Calculated properties

Compound  Space group  Case  Theory  Remark  Result
chalcopyrite CdSnSb2  -  (110) face, t_film = 18.4 Å  DFT-r2SCAN  -  ⟨dNN⟩ 2.812 Å; separation of the film's two opposite outermost atomic planes 17.13 Å; shortest nearest-neighbor distance 2.735 Å
Zr3TiSeTe7  P3m1  I incorporated on the Te sublattice (site 6 of 7), 1-in-21 replacement  r2SCAN+rVV10  -  substitution energy E_sub -0.49 eV
anti-PbCl2-type rubidium telluride  -  -  WC  doubtful: it includes the strain energy of another functional's geometry  formation enthalpy -1.12 eV per atom
Y5NiSe4  I4/m  S substituting for Se, 1 in 12  DFT-HSE06  -  mean density of states in a window of roughly ±0.4 eV centred on EF 0.444 states/eV per atom
mercuric bromide  P-3m1  free-standing 2D crystal, 4L  DFT (LDA)  -  electron affinity 5.53 eV
Sc3Cu4Ge4  C2/m  Mn substituting for Sc (6-fold site), 1 in 9  DFT-HSE06  -  mean density of states in a window of roughly ±0.4 eV centred on EF 0.196 states/eV per atom; spin polarisation of the electronic states near the Fermi level 5.88 %; total magnetization of the cell 4.061 Bohr magnetons; maximum site-projected spin moment 4.470 Bohr magnetons
Yb5Cu2Cd  Fmmm  Ta incorporated on the Yb sublattice (3-fold site), 1-in-20 replacement  OFR2  doubtful: it includes the strain energy of another functional's geometry  substitution energy E_sub 2.83 eV
Ta3NbP4  Cm  -  DFT-r2SCAN  -  mean density of states in a window of roughly ±0.4 eV centred on EF 0.445 states/eV per atom; excess enthalpy over a mechanical mixture of Cmcm TaP and Cmcm NbP 0.373 meV per atom
Ti3Ni2Au3  P-62m  Hf substituting for Ti, 1 in 9  DFT-HSE06  doubtful: the average over energy may be far from the value at the Fermi level itself, and can even change the other way  mean density of states in a window of roughly ±0.4 eV centred on EF 0.484 states/eV per atom
SnSi5C4Ge2  Pm  -  DFT-r2SCAN  -  mean density of states in a window of roughly ±0.4 eV centred on EF 0.150 states/eV per atom
Zr5NbC6  C2/m  (010) surface, 14.7 Å film  DFT-PBEsol  -  surface energy σ 3.43 J m⁻²
Mg2Al2S3Te2  P-3m1  sheet, 2 layers  r2SCAN+rVV10  -  ionization potential 5.55 eV
HP2-SiS2  P21/c  W substituting for Si (site 1 of 3), 1 in 12  DFT-HSE06  -  substitution energy E_sub 2.18 eV
Ca2PdO4  Fd-3m  -  DFT-PBEsol  -  formation enthalpy -1.54 eV per atom
MnCoSn4  -  (100) film, about 10 Å thick, with In for the outermost Sn  DFT-r2SCAN  -  magnetic moment 0.85 μ_B/atom
Tl2ReCl2Br4  C2/m  (001) face, t_film = 17.7 Å  DFT-r2SCAN  not the ground state  magnetic moment 0.33 μ_B/atom